HfO2 (Pca2_1, No. 29), Zr-Ti pair (Zr_Hf–Ti_Hf), charge state -2, total spin 1, approximate point group C1; PBEsol on HSE06 geometries (remark: the electron may be partly the host's own); net spin on all the Hf atoms: 0.21 electrons; net spin on all the O atoms: 0.31 electrons; net spin on all the Ti atoms: 1.44 electrons; net spin on all the Zr atoms: 0.03 electrons
HfZrO4 (Pc, No. 7), substitutional Sr on the Hf site, polar orthorhombic polymorph, (001) planes occupied alternately by hafnium and zirconium, defect with net charge -1, electron spin 1/2 and symmetry close to C1; DD-PBE0 on HSE06 geometries (remark: this charge is never the stable one); net spin on all the Hf atoms: -0.02 electrons; net spin on all the O atoms: 1.00 electrons; net spin on all the Sr atoms: 0.02 electrons; net spin on all the Zr atoms: -0.01 electrons